An O atom (bonded to 3 In; 3.26 Å from the defect) at an O vacancy holding two H (charge 0; as two H on metals; the missing O was bonded to 4 In; nearest metals In at 2.0 Å, In at 2.2 Å, In at 2.3 Å, In at 2.6 Å and In at 3.7 Å) in amorphous-phase In2O3 was studied in r²SCAN (remark: not checked against measurements; a learned potential made the glass; with the core hole its sign may differ), where its initial-state O 1s binding-energy shift (relative to its element's mean in the defect-free film) equals -0.33 eV and its initial-state O 1s binding-energy shift (relative to the same atom without the defect) equals -0.03 eV.
Within r2SCAN+rVV10, the reaction O-H* + Sn(tBu)(NMe2)3 → O-Sn(tBu)(NMe2)2* + HNMe2 (first ligand exchange) on OH-covered wurtzite ZnO(0001) with 5.6 bridging OH groups per nm² (1.08 nm² surface cell) (remark: this method missed its lab check on barriers; the polar slab has an unscreened field) is found to have an activation barrier (from the adsorbed state) of 0.20 eV, a transition-state energy (relative to the separated reactants) of -1.83 eV, a reverse barrier (from the adsorbed products) of 0.62 eV and an overall barrier (largest rise from any state to a later one, desorption included) of 0.40 eV.
Within r2SCAN+rVV10, pseudomorphic Pt/c-TaN(100) with a clean substrate surface (3 ML film) (remark: includes a change of the substrate itself; a soft, vacancy-free slab, unlike the real crystal; the slab's layers can slide, which moves energies by 0.2 eV) is found to have a work function of 5.46 eV, a shortest distance from the first layer to substrate Ta of 2.37 Å, a Bader charge per atom of the first layer of -0.34 e, a magnitude of the top layer's Hirshfeld spin moment per atom of 0.00 μB and a top layer's d-band centre relative to the Fermi level of -2.01 eV.
Within r2SCAN + Landauer transport, the Pd3Si-terminated Fe2P-type Pd2Si(0001) / 2.8 O atoms per nm² / Pd3Si2-terminated Fe2P-type Pd2Si(0001) junction (listed from the bottom up, close-packed rows parallel, the two leads aligned) (remark: this method missed its lab check on sharp joins of pure metals; an idealized interface; may not be converged; a lower structure may exist) is found to have a specific resistance of 2.00 fΩ m², a mean electron reflection probability of 48.8 % and a Landauer conductance per area of 0.2435 ×10¹⁵ S/m².